Simulation summary

When amorphous B2O3-K2O-SiO2 (27.6 mol% SiO2 and 15.5 mol% K2O, balance B2O3) is calculated with r2SCAN+rVV10 (remark: a learned potential made the glass), the longitudinal elastic wave speed is 3.99 km/s and the shear-wave velocity VS is 2.34 km/s.

When amorphous Si0.91B0.09O1.33N0.42 is calculated with r2SCAN+rVV10 (remark: a learned potential made the glass), the longitudinal elastic wave speed is 6.66 km/s and the shear-wave velocity VS is 3.89 km/s.